## Hf<sub>2</sub>TaAu (P4/mmm), (1 1 0) face, 11.8 Å thick layer
DFT (PBEsol) results
density of states N(E) averaged over approximately E<sub>F</sub> ± 0.2 eV: 1.074 states/eV per atom

## MgZrRh (Pnma), (0 0 1) face, 12.2 Å thick layer
r2SCAN+rVV10 results
density of states N(E) averaged over approximately E<sub>F</sub> ± 0.2 eV: 0.673 states/eV per atom

## CuZn8 (I4/mmm), (110) surface, 11.4 Å film
r2SCAN meta-GGA results
remark: doubtful
density of states N(E) averaged over approximately E<sub>F</sub> ± 0.2 eV: 0.320 states/eV per atom

## MgYAl4 (P-3m1), (10-10) surface, 9.5 Å film
r2SCAN+rVV10+SOC results
density of states N(E) averaged over approximately E<sub>F</sub> ± 0.2 eV: 0.525 states/eV per atom

## Ir2CoZn (P4mm), (110) surface, 7.6 Å film
DFT (PBEsol) results
density of states N(E) averaged over approximately E<sub>F</sub> ± 0.2 eV: 1.180 states/eV per atom
spin polarisation near the Fermi level: -30.84 %
largest on-site spin moment: 1.531 μ_B

## Ti<sub>2</sub>TaZn<sub>6</sub> (P6/mmm)
HSE06 hybrid DFT results
density of states N(E) averaged over approximately E<sub>F</sub> ± 0.2 eV: 0.442 states/eV per atom

## NiAl<sub>5</sub> (P4/mmm), (1 1 0) face, 5.9 Å thick layer
HSE06 hybrid DFT results
remark: doubtful
density of states N(E) averaged over approximately E<sub>F</sub> ± 0.2 eV: 0.340 states/eV per atom

## ZrTaC<sub>2</sub> (P4/nmm), (0 0 1) face, 9.1 Å thick layer
r2SCAN+SOC results
density of states N(E) averaged over approximately E<sub>F</sub> ± 0.2 eV: 0.264 states/eV per atom

## Sr<sub>2</sub>NbO<sub>4</sub> (I4/mmm)
TASK results
density of states N(E) averaged over approximately E<sub>F</sub> ± 0.2 eV: 0.403 states/eV per atom

## CoCu<sub>2</sub>Al, thin film exposing the (11-20) face, ~8 Å thick
DFT (PBEsol) results
density of states N(E) averaged over approximately E<sub>F</sub> ± 0.2 eV: 0.741 states/eV per atom
spin polarisation near the Fermi level: -37.91 %
largest on-site spin moment: 1.424 μ_B

## Fe<sub>4</sub>IrAl<sub>5</sub> (P4/mmm), (1 1 0) face, 8.2 Å thick layer
HISS results
density of states N(E) averaged over approximately E<sub>F</sub> ± 0.2 eV: 0.164 states/eV per atom
spin polarisation near the Fermi level: 39.48 %
largest on-site spin moment: 3.052 μ_B

## BaAu<sub>2</sub>SnSb (I-4m2), (1 0 0) face, 4.7 Å thick layer
DFT (PBEsol) results
density of states N(E) averaged over approximately E<sub>F</sub> ± 0.2 eV: 0.621 states/eV per atom

## NbW<sub>2</sub> (P-3m1), (10-10) face, 7.8 Å thick layer
r2SCAN meta-GGA results
density of states N(E) averaged over approximately E<sub>F</sub> ± 0.2 eV: 0.889 states/eV per atom

## HfNb<sub>6</sub>Mo<sub>2</sub>, thin film exposing the (001) face, thickness t ≈ 9 Å (ordered-cell indices), V substitution at the outermost Nb sites
MS-B86bl results
density of states N(E) averaged over approximately E<sub>F</sub> ± 0.2 eV: 1.158 states/eV per atom

## Sc3Pd7 (C2/m), (100) surface, 21.1 Å film
WC results
density of states N(E) averaged over approximately E<sub>F</sub> ± 0.2 eV: 0.355 states/eV per atom

## Y<sub>3</sub>CTe (Cmcm), (1 1 0) face, 14.6 Å thick layer
r2SCAN meta-GGA results
density of states N(E) averaged over approximately E<sub>F</sub> ± 0.2 eV: 0.718 states/eV per atom

## Sc<sub>2</sub>HfIn<sub>3</sub> (P4/mmm), (1 0 1) face, 6.1 Å thick layer
DFT (PBEsol) results
density of states N(E) averaged over approximately E<sub>F</sub> ± 0.2 eV: 0.943 states/eV per atom

## RuRhCoAl (P3m1)
HSE06 hybrid DFT results
density of states N(E) averaged over approximately E<sub>F</sub> ± 0.2 eV: 0.487 states/eV per atom
spin polarisation near the Fermi level: -32.03 %
largest on-site spin moment: 2.355 μ_B

## YAu<sub>2</sub>Al<sub>2</sub> (I4/mmm), (1 0 0) face, 4.1 Å thick layer
r2SCAN+D3(BJ) results
density of states N(E) averaged over approximately E<sub>F</sub> ± 0.2 eV: 1.006 states/eV per atom

## V<sub>4</sub>Fe<sub>5</sub>Ga (P4/mmm), (1 1 0) face, 8.0 Å thick layer
DFT (PBEsol) results
density of states N(E) averaged over approximately E<sub>F</sub> ± 0.2 eV: 0.671 states/eV per atom
largest on-site spin moment: 0.000 μ_B

## Mg6Bi2N (Fm-3m), (111) surface, 20.8 Å film
mTASK results
density of states N(E) averaged over approximately E<sub>F</sub> ± 0.2 eV: 0.151 states/eV per atom

## SrPdAgAs<sub>2</sub> (P4/nmm), (1 0 0) face, 6.6 Å thick layer
r2SCAN meta-GGA results
density of states N(E) averaged over approximately E<sub>F</sub> ± 0.2 eV: 0.670 states/eV per atom

## HfCu2In (Fm-3m), (110) surface, 6.7 Å film
DFT-LDA results
density of states N(E) averaged over approximately E<sub>F</sub> ± 0.2 eV: 0.684 states/eV per atom

## MnCu3Al4 (P4/mmm), (110) surface, 8.2 Å film
HSE06 hybrid DFT results
density of states N(E) averaged over approximately E<sub>F</sub> ± 0.2 eV: 0.206 states/eV per atom
spin polarisation near the Fermi level: -28.85 %
largest on-site spin moment: 4.149 μ_B